clean W(110), O atom (in C8H8O2Ru; bonded to C, and to W of the surface; one of 2 alike) of reacted tricarbonyl(1,3-cyclohexadiene)ruthenium (split into C8H8O2Ru (on W) and CO (on W)), θ = 0.88 nm⁻² | r2SCAN ΔSCF on r2SCAN+rVV10 geometries (remark: its lab check passed, but had no case like this; other products may be lower) | core-level O 1s binding energy (from the Fermi level, calibrated to one measured line): 530.69 eV
Sc4Ir7Si6 (space group #229), crystal structure from r2SCAN | LAK | mean Fermi velocity: 3.51 ×10⁵ m/s
amorphous In-Ga-Zn oxide (In:Ga:Zn = 1:1:4), Zn atom (bonded to 5 O; 3.11 Å from the defect) at an O vacancy (charge +2; the missing O was bonded to 1 Ga and 3 Zn; nearest metals Zn at 2.2 Å, Zn at 2.4 Å, Ga at 2.4 Å, Zn at 2.6 Å and Ga at 3.1 Å) | r2SCAN (remark: such values missed their lab check; a learned potential made the glass) | quadrupole coupling C_Q of ⁶⁷Zn: -6.5 MHz | field-gradient asymmetry η: 0.56
silicon-I, (Au_Si–Sb_Si) defect complex, N↑ − N↓ equivalent to 2 μB at q = 0 and 1 μB at q = -1 | HSE06 (remark: the spin is unsure) | transition level above valence band (0/-1): 0.76 eV | transition level below conduction band (0/-1): 0.38 eV
Al(CH3)3_ad on the NiAl(110) facet terminated by both Al and Ni and already bearing CO at a surface density of 4.3 nm⁻², simulation cell of 0.94 nm² in the surface plane | RPBE//rev-vdW-DF2 (remark: the same calculation in rev-vdW-DF2 missed its lab check on clean surfaces) | adsorption energy (negative if bound): 0.42 eV | change in adsorption energy from the clean surface (positive if weaker): 0.37 eV
rock-salt TiN (space group Fm-3m), Sb on Ti's site | RPBE (remark: not checked against measurements) | isotropic principal value of the elastic dipole (positive if it expands the crystal): 15.7 eV
S-doped GaAs (F-43m, 6.9×10²⁰ cm⁻³, 3.12% of As sites substituted), periodically doped with neutral impurities, r2SCAN cell parameters from before doping, excluding SOC | TASK on r2SCAN geometries (remark: not checked against measurements) | Fermi level above the conduction band edge (undoped host with as many electrons in rigid bands): 0.656 eV | density of states at the Fermi level (undoped host with as many electrons in rigid bands): 3.4e+21 per eV per cm³
polar Pca2₁ phase of HfO2 with 6.25 cat.% Ta and N on 3.12% of anion sites, zero stress, single Hf30Ta2O62N2 SQS, homogeneous polarization switching via Pbcm, O ions crossing the cation planes | r2SCAN+rVV10 | volume per cation site (at the transition state): 32.32 Å³ | theoretical band gap (at the transition state): 4.02 eV
α-quartz SiO2 (space group P3221), interstitial O, charge -1, spin 1/2, about C1 symmetry, nucleus: Si with 5 O at 1.65 to 1.82 Å, 1.82 Å from the atom with the most spin | HSE06 (remark: the isotropic part lacks core polarization) | principal ²⁹Si hyperfine value (smallest in size): 50.2 MHz | principal ²⁹Si hyperfine value (middle in size): 55.5 MHz | principal ²⁹Si hyperfine value (largest in size): 57.1 MHz
the gas-phase ion-pair formation e⁻ + RuO2(OH) → RuO(OH)⁺ + O⁻ + e⁻ | ωB97M-V//ωB97X-D3(BJ) (remark: not checked against measurements; unsure, as CCSD(T) disagrees) | thermochemical threshold energy at 0 K: 11.28 eV
HCl-mediated Ge–O bond cleavage of Ge(OH)3-OH in water, explicit solvation by 3 extra waters, 1 molar etchant in preassociated form, associative channel | ωB97M-V/SMD//B3LYP-D4 (remark: this method missed its lab check) | Gibbs energy of the reactant complex relative to the separated reactants (25 °C): 11.1 kJ/mol | Gibbs energy of the first transition state relative to the separated reactants (Ge-Cl forms, 25 °C): 25.0 kJ/mol | Gibbs energy of the first intermediate relative to the separated reactants (adduct, 25 °C): 19.1 kJ/mol | Gibbs energy of the second intermediate relative to the separated reactants (adduct, 25 °C): 3.6 kJ/mol | Gibbs energy of the third transition state relative to the separated reactants (Ge-O breaks, 25 °C): 18.4 kJ/mol | Gibbs energy of the product complex relative to the separated reactants (25 °C): 4.0 kJ/mol
orthorhombic rhodium silicide, (100) single crystal, transport along [010], fully diffuse surface scattering (p = 0) | r2SCAN + a Boltzmann size-effect model (remark: not checked against measurements; its bulk resistivity comes from a calculation that missed its lab check) | square-wire resistivity at 295 K (5 nm wide): 39.5 μΩ cm | square-wire resistivity at 295 K (10 nm wide): 31.2 μΩ cm | square-wire resistivity at 295 K (20 nm wide): 27.3 μΩ cm
beta-gallium oxide (space group #12), (Ti_Ga–V_Ga) defect complex, charge 0, spin 1, on the Ga site with 4 O at a mean 1.84 Å and the Ga site with 4 O at a mean 1.84 Å, about C2h symmetry, nucleus: Ga with 4 O at 1.83 to 1.88 Å, 3.25 Å from the atom with the most spin, mean of 4 alike | PBEsol on HSE06 geometries (remark: the isotropic part lacks core polarization) | isotropic ⁶⁹Ga hyperfine coupling a: -2.47 MHz | axial ⁶⁹Ga hyperfine coupling b (A∥ = a + 2b): 0.19 MHz
extra Ga atom in H-free amorphous silicon oxycarbide with 9% C, mean over the most stable site of each cell | r2SCAN+rVV10 on r2SCAN geometries (remark: not checked against measurements; the glass is a bond-switching model; charge or spin leaves the guest in some cells; inside a band) | transition level above valence band (+3/+2): -0.09 eV
fragmentation of surface-bound SiH3SiHSiH3 into surface-bound SiH3SiH and SiH3 on the silicon-terminated (10-11) face of MoSi2 in its hexagonal form | r2SCAN+rVV10//rev-vdW-DF2 (remark: the same calculation in rev-vdW-DF2 missed its lab check; a lower path, on which other bonds change too, may exist; the barrier may be far too high, as the path may not begin at the reactant's lowest pose) | activation barrier from the adsorbed reactant: 0.50 eV
reaction NbOCl(g) + e⁻ → NbCl⁺(g) + O(g) + 2e⁻ | B2GP-PLYP-D3(BJ)//ωB97X-D3(BJ) (remark: not checked against measurements) | thermochemical threshold energy at 0 K: 14.83 eV
a-InGaZnO (In:Ga:Zn = 1:3:6), Ga atom (bonded to 4 O; to 5 O without the defect; 2.40 Å from the defect) at an O vacancy holding one H (charge -1; as H on metal; the missing O was bonded to 2 Ga and 1 Zn; nearest metals Ga at 1.8 Å, Zn at 2.0 Å, Ga at 2.4 Å, Zn at 2.5 Å and Zn at 3.1 Å) | r2SCAN (remark: not checked against measurements; a learned potential made the glass; it may ionize in a larger cell; metals trap two of the electrons, and in HSE06 such forms are almost never as stable as charge +1; without the cell's charged background, about 0.2 eV higher per unit of positive charge; with the core hole its sign may differ) | initial-state Ga 1s binding-energy shift (relative to its element's mean in the defect-free film): 0.01 eV | initial-state Ga 1s binding-energy shift (relative to the same atom without the defect): 0.04 eV
a-InGaZnO (In:Ga:Zn = 3:1:1), 13 O atoms (those within 4 Å of the defect) at an O vacancy holding one H (charge +1; as H on metal; the missing O was bonded to 2 In and 1 Zn; nearest metals In at 1.9 Å, In at 2.2 Å, Zn at 3.0 Å, Ga at 3.2 Å and In at 3.7 Å) | r2SCAN (remark: not checked against measurements; a learned potential made the glass; includes a lasting rearrangement of the glass; without the cell's charged background, about 0.2 eV higher per unit of positive charge) | mean initial-state O 1s binding-energy shift (relative to the same atoms without the defect): 0.10 eV
a-InGaZnO (In:Ga:Zn = 2:1:1), O atom (bonded to 1 In, 1 Ga and 1 Zn; to 1 In, 1 Ga and 2 Zn without the defect; 2.57 Å from the defect) at an O vacancy holding one H (charge -1; as H on metal; the missing O was bonded to 2 In and 2 Zn; nearest metals Zn at 1.5 Å, In at 2.1 Å, In at 2.2 Å, Zn at 2.4 Å and In at 3.4 Å) | r2SCAN (remark: such values missed their lab check; a learned potential made the glass; it may ionize in a larger cell; metals trap two of the electrons, and in HSE06 such forms are almost never as stable as charge +1) | quadrupole coupling C_Q of ¹⁷O: 5.69 MHz | field-gradient asymmetry η: 0.17
the 180° domain wall on (10-10) in R3c LiTaO3, the X wall | r2SCAN | wall width 2ξ of a tanh profile: 2.2 Å
SiCl2 adsorbed on a bare RuAl(110) slab, coverage 1.00 per nm², reacted: split into SiCl (on Al and Ru) and Cl (on Al and Ru), 1 Si-Cl bond opened | rev-vdW-DF2 (remark: the same calculation in r2SCAN+rVV10 missed its lab check; other products may be lower) | reactive adsorption energy from the gas (negative if exothermic): -3.87 eV
Mo(110) with one threefold-site O atom per two top-layer Mo atoms (2×1 periodicity), C atom (bonded to 3 H and S) of intact adsorbed MeSO3H, θ = 0.89 nm⁻² | PBEsol ΔSCF on r2SCAN+rVV10 geometries (remark: its lab check passed, but had no case like this; at best metastable, as a reacted form is lower) | core-level C 1s binding energy (from the Fermi level, calibrated to one measured line): 285.70 eV
gaseous TeO2Cl2⁺, doublet, cation of: dichlorodioxotellurium | ωB97X-D3(BJ) | shortest Te-O distance (center to ligand): 1.747 Å | longest Te-O distance (center to ligand): 1.908 Å | Te-Cl distance (center to ligand): 2.217 Å | Cl-Te-Cl angle: 104 degrees | smallest Cl-Te-O angle: 103 degrees | largest Cl-Te-O angle: 118 degrees
oxygen vacancy in amorphous indium–gallium–zinc oxide (In:Ga:Zn atomic ratio 1:2:1), structure 2, 171 atoms per cell | HISS + transition-state theory with r2SCAN prefactors (remark: a learned potential made the glass; not checked against measurements; corrected for the glass's own relaxation) | activation energy of the defect's diffusivity (charge +2, 100 to 400 °C): 1.40 eV | log10 of the diffusivity's Arrhenius prefactor in cm²/s (charge +2, 100 to 400 °C): -2.1
an adatom of Cl on free-standing monolayer GaSe | HSE06 (remark: such sites, shapes and spins missed their lab check) | net spin moment (charge +1): 0.0 μB | distance from the Cl atom to its nearest neighbour, Ga (charge +1): 2.15 Å | Bader charge of the Cl atom (charge +1): -0.58 e | net spin moment (charge 0): 1 μB | distance from the Cl atom to its nearest neighbour, Ga (charge 0): 2.18 Å | height of the Cl atom above the sheet's outer atomic plane (charge 0): 2.75 Å
a-InGaZnO (In:Ga:Zn = 3:1:2), O atom (bonded to 1 In, 1 Ga and 1 Zn at 1.86 to 2.18 Å), no defects, quench #6 | r2SCAN (remark: such values missed their lab check; a learned potential made the glass) | quadrupole coupling C_Q of ¹⁷O: 3.55 MHz | field-gradient asymmetry η: 0.84
r-TiO2 (rutile phase), space group P1, (101) layer strained 25% of the way from its unstrained lattice to that of WO2 | HSE06 on r2SCAN+rVV10 geometries (remark: not checked against measurements; its symmetry isn't settled) | theoretical band gap: 3.42 eV
L12 Zr3In | r2SCAN + Boltzmann transport with electron-phonon scattering (remark: this method missed its lab check on Hall coefficients for a constant mean free path) | ordinary weak-field Hall coefficient at 295 K (negative if electron-like): 2.67 ×10⁻¹⁰ m³/C | phonon-limited Hall mobility at 295 K: 7.9 cm²/(V s)
zinc-blende SiGe, point defect Ge_i, an ordered alloy, charge +1, spin 1/2, about Cs symmetry, nucleus: Ge with 4 Ge at 2.44 to 2.60 Å and 1 Si at 2.47 Å, part of the defect, 2.47 Å from the atom with the most spin | DD-PBE0 on HSE06 geometries (remark: this charge is never the stable one) | net spin on the atom (in its Voronoi cell): 0.040 electrons
formation of CH2CHCC* and H* from CH2CHCCH* on the Mo/N-terminated β-Mo2N(001) slab | harmonic transition-state theory on r2SCAN+rVV10//rev-vdW-DF2 (remark: the same calculation in rev-vdW-DF2 missed its lab check on barriers; the program warned about an electronic state) | log10 of the forward rate constant in s⁻¹ (200 °C): 9.4 | log10 of the forward rate constant in s⁻¹ (300 °C): 10.0 | log10 of the forward rate constant in s⁻¹ (400 °C): 10.4 | log10 of the backward rate constant in s⁻¹ (300 °C, per site at unit coverages): 8.4 | log10 of the reaction probability per collision from the gas (300 °C): 0.0
a-Al2O3, reaction Al-O + CH3OH → Al-OCH3 + H-O of one molecule with one Al-O bond, at one representative 1.81 Å Al–O bond, attacked Al coordinated by 4 O, leaving O by 4 Al at 105°, 106° and 109° to that bond | r2SCAN on r2SCAN+rVV10 geometries (remark: barely checked against measurements; a learned potential made the glass; other bonds change too; probably about 0.2 eV too low, to judge by coupled cluster on molecules; the search is unsure in glasses with a metal; includes the molecule's move from another atom, where it may react more easily; a higher saddle may lie on the way) | activation barrier (from the molecule's lowest state beside the bond): 1.49 eV
gaseous Zr(NEt2)2, name: bis(diethylamido)zirconium | ωB97X-D3(BJ) (remark: a ground state's spin is unsure) | Zr-N distance (center to ligand): 2.010 Å | N-Zr-N angle: 127 degrees